Calculated properties

When Ag on Zn's site next to Al on Zn's site in wurtzite ZnO [P63mc] (charge +1, C1 symmetry, local vibrational mode: the 2nd highest of 8, mainly a stretch of O-Al) is calculated with r²SCAN (remark: its lab check passed, but had no case like this), the harmonic wavenumber is 694 cm-1 and the harmonic wavenumber (¹⁸O in place of ¹⁶O at an O 1.79 Å from the defect's Al) is 682 cm-1.
When the band of the antisymmetric Si-C stretch of CH3 bonded to Si (mixed with the rock of CH3 bonded to Si; one mode per cell) at the reacting site after the step SiMe3(NMe2) → SiMe3* + NMe2* on pristine (010) face of beta-Ga$_{2}$O$_{3}$ (1.4 nm² cell) is calculated with r²SCAN+rVV10 (remark: such values missed their lab check in r2SCAN+rVV10; the product may have lower forms), the harmonic wavenumber is 681 cm-1 and the harmonic wavenumber with D in place of H is 569 cm-1.
When P on Ge's site next to P on Si's site in zinc-blende SiGe [F-43m] (an ordered alloy, charge 0, C3v symmetry, local vibrational mode: the only one, 2-fold degenerate) is calculated with r²SCAN, the harmonic wavenumber is 476 cm-1 and the harmonic wavenumber (64-site cell, one k-point) is 462 cm-1.
We ran r²SCAN on silicon at the gallium position next to zinc at the gallium position in alpha-gallium nitride (charge 0, C1 symmetry, local vibrational mode: the 4th highest of 8, mainly a stretch of N-Si) (remark: may lie within the host's longitudinal optical band) and found that its harmonic wavenumber is 758 cm-1 and its harmonic wavenumber (³⁰Si in place of ²⁸Si at the defect's Si) is 753 cm-1.
We ran GGA-PBEsol on the band of the Si-O stretch of OH bonded to Si (mixed with the motion of the slab's own bonds; the higher in wavenumber of 2 such; 2 modes per cell) at the reacting site after the step O-Ru(C5H5)* + HCOOH → O-Ru(O2CH)* + CpH (earlier: RuCp2 binds at O-H and loses Cp as CpH) on (101) surface of α-cristobalite SiO$_{2}$ with 4.9 Q³ silanols/nm² (1.6 nm² cell) (remark: such values missed their lab check in r2SCAN+rVV10; the product may have lower forms) and found that its harmonic wavenumber (intensity-weighted mean) is 962 cm-1.
When the band of the bend of OH bonded to two Al (mixed with the bend of OH bonded to two Al and Ti; the 3rd highest in wavenumber of 3 such; 2 modes per cell) at the reacting site after the step O-SiMe3* + TiCl4 → O-TiCl3* + SiMe3Cl (earlier: SiMe3(NMe2) binds at O-H and loses NMe2 as HNMe2) on α-Al$_{2}$O$_{3}$(0001) (hydroxylated, bridging OH: 15.3 nm⁻²) (1.4 nm² cell) is calculated with GGA-PBEsol (remark: such values missed their lab check in r2SCAN+rVV10; the product may have lower forms; less sure, as it couples to atoms that were held), the harmonic wavenumber (intensity-weighted mean) is 787 cm-1.
We ran GGA-PBEsol on the band of the O-H stretch of OH bonded to Ga (one mode per cell) at the reacting site before the step O-H* + O-AlMe2* → (O)2AlMe* + CH4 (earlier: AlMe3 monomer binds at O-H and loses Me as CH4) on a-InGaZnO$_{4}$ (6.9 OH/nm²) (1.2 nm² cell) (remark: such values missed their lab check in r2SCAN+rVV10; one small patch, and a learned potential made the glass) and found that its harmonic wavenumber is 3701 cm-1.
When carbon at the oxygen position next to gallium at the indium position in bixbyite indium oxide (charge +2, C1 symmetry, local vibrational mode: the highest of 3 found about its light atoms, an asymmetric O-C-O stretch) is calculated with PBEsol at r²SCAN's lattice (remark: its lab check passed, but had no case like this), the harmonic wavenumber is 1444 cm-1.